Computed values

* Al3Ni2RhHf3 (No. 189): rev-vdW-DF2 density of states within about 0.2 eV of the Fermi level 0.570 states/eV per atom
* CO2-III (Cmce): EV93 electron effective mass 0.74 electron masses
* Re2Y2CSi2 (No. 12), at a pressure of 9 GPa: vdW-DF3-opt2 density of states within about 0.2 eV of the Fermi level 0.526 states/eV per atom
* CaC4O4 (I41/amd): DFT-PBEsol formation energy -1.2 eV per atom
* monoclinic CaGe2O5, at a pressure of 4 GPa: DFT-r2SCAN hole mass (harmonic mean over directions) 2.613 m_e, median energy of the optical transitions 10.87 eV
* Na4TiVF10 (C2/m): MACE-MPA-0 (machine-learned potential) volume 15 Å³ per atom
* GaZn2Rh (No. 11), (001) plane strained biaxially by +1%, remaining dimensions unchanged: PET-MAD-S 1.6 (machine-learned potential) energy relative to the unstrained cell 2.441 meV/atom, mean in-plane stress, positive in tension 2.732 GPa
* Ge (C2/m): DFT-r2SCAN density 4.926 g/cm³, mean distance to the nearest neighbour 2.438 Å, lattice constant a 11.17 Å, lattice constant b 4.018 Å, lattice constant c 6.816 Å, β of the conventional cell 106.2 °; vs experiment: Ge (cubic, Fd-3m): density 5.323 g/cm³ (298 K)
* NiVBaP2 (No. 119), -1% (001) biaxial strain: DFT-PBEsol strain normal to the (001) plane 1.019 %
* Ni3CuInBi (P-6m2): DFT-PBEsol density of states within about 0.2 eV of the Fermi level 0.484 states/eV per atom
* Y4GeBiSe2 (No. 74), -3% (001) biaxial strain: optPBE-vdW density of states within about 0.4 eV of the Fermi level 0.285 states/eV per atom
* OsTaTi2 (No. 123): LAK (remark: doubtful: it includes the strain energy of another functional's geometry) formation energy -0.4 eV per atom